wurtzite-type Ga0.75Sc0.25N with charge-balanced vacancy concentrations of 4.17% on the cation sublattice and 4.17% on the N sublattice, relaxed lattice parameters and positions (zero stress), one Ga34Sc12N46 SQS, no configurational averaging | HSE06 (remark: not checked against measurements) | √(C_33^D/ρ) 7.03 km/s
Zr-substituted wurtzite Al0.75Sc0.25N (cation-site fraction 6.25%) with compensating cation vacancies (cation-site fraction 2.08%), relaxed lattice parameters and positions (zero stress), one Al32Sc12Zr3N48 SQS, no configurational averaging | PBEsol | √(C_33^D/ρ) 8.42 km/s